Simulation summary

monoclinic AgGaSTe (Cc) | HSE06 | magnetic moment 0.00 μB per atom